{"formula": "(101) surface of α-cristobalite SiO₂ with 4.9 Q³ silanols per nm²", "case": "reaction B-O-H* + Sn(NMe2)4 → B-O-Sn(NMe2)3* + HNMe2 (next cycle's ligand exchange; following O-H* + BCl3 → O-BCl2* + HCl and then O-BCl2* + H2O → O-BCl(OH)* + HCl and then O-BCl(OH)* + H2O → O-B(OH)2* + HCl; the grafted B is bonded to one O of the surface), 1.63 nm² supercell", "xc": "r2SCAN+rVV10", "remark": "not checked against measurements", "ΔE_ads of the pre-reaction complex (negative when bound) [eV]": -1.56, "reaction energy from separated reactants to separated products [eV]": -0.69, "reaction energy from separated reactants to separated products at the most favorable site found [eV]": -1.13, "ΔE_rxn from separated reactants to products still adsorbed on the surface [eV]": -2.28, "gaseous product desorption energy [eV]": 1.59}